Compound, Symmetry, System, Method, Remark, Result
orthorhombic Gd3AlO6, No. 36, -, "r²SCAN, with HSE06's ε∞", -, total (electronic + ionic) dielectric constant 14
monoclinic La4Al2O9, No. 14, -, HSE06, -, volume per atom 16 Å³ per atom
Sc4InTe6, Cmcm, -, r²SCAN+rVV10, -, elongation of the Wulff polyhedron 1.04; Wulff shape flatness 1.009; area fraction of the dominant facet family in the Wulff shape 37 %; area-averaged γ of the equilibrium crystal shape (ECS) 0.53 J/m²; formation energy E_f of 5 nm NPs -1.097 eV atom⁻¹; sphericity Ψ of the equilibrium particle shape 0.91
orthorhombic CuAlTeS, No. 24, "(011) slab, against: CdTe", "band alignment (HSE06, as a correction to r²SCAN+rVV10)", from the mean of two faces 0.6 eV apart, "conduction-band discontinuity with respect to CdTe (HSE06 hybrid functional, lowest-energy surface) 0.15 eV; Ev(CdTe) − Ev (HSE06, lowest-energy facet) 0.05 eV; lowest carrier injection barrier from CdTe calculated with the HSE06 hybrid functional 0.05 eV"
cubic Zr7TiPd16Ga8, No. 225, -, r²SCAN, -, magnetization M 0.0 μ_B/atom
orthorhombic HfRhGe, No. 62, (210) slab, r²SCAN, -, E_ads of H2O (r2SCAN) -1.08 eV; E_ads of NH3 (r2SCAN) -1.36 eV; r2SCAN adsorption energy difference (H2O minus NH3) 0.276 eV
Sr2CuIrO6, I4/m, -, r²SCAN+U, -, volume per atom 12 Å³ per atom
BaTa6O16, Amm2, -, HSE06, -, magnetization M 0.0 μ_B/atom
hexagonal LuPtAs, No. 194, -, r²SCAN, -, mass per unit volume 12.74 g/cm3; E_hull (compound itself excluded from the hull) 45 meV/atom; cohesive energy 5.54 eV atom⁻¹; total density of states (TDOS) at EF 0.20 per eV per atom
hexagonal HoNiAl, No. 189, (11-21) slab, r²SCAN, -, H adsorption energy (r2SCAN) -0.79 eV; E_ads of CH3 (r2SCAN) -0.04 eV; r²SCAN adsorption energy difference ΔE_H − ΔE_CH3 -0.75 eV
monoclinic Y3BiS6, No. 11, (001) slab, r²SCAN, -, ionisation energy 5.7 eV
alpha-CuV2O6, -, -, r²SCAN+U+rVV10, -, incompressibility 97 GPa